DFT results

crystal; space group; theory; remark; net spin moment [μB per atom]
Ta3Te2; I4/mmm, no. 139; r2SCAN; -; 0.00
Hf3Te4; C2/m, no. 12; LDA; -; 0.00
Ti4AlGe7; I-4m2; r²SCAN+rVV10; -; 0.00
Ca23BiGe4O32; Amm2; HSE06; the magnetic order is undecided; 0.02
Rb2AgLuF6; I4/m; r2SCAN; -; 0.00
Zr4HO; I41md, no. 109; r2SCAN; -; 0.00
Hf2ZrN2; P-3c1, no. 165; r2SCAN; -; 0.00
perovskite CaPbO3; -; r2SCAN; -; 0.00
FeCo2; P4/mmm, no. 123; OFR2; -; 2.10
Sb2S3; Pnma, no. 62; HSE06+D3; -; 0.00
FeSn3Ge8Te12; P1; r²SCAN+rVV10; -; 0.00
BaNi2Si2; Cmcm; r2SCAN; -; 0.00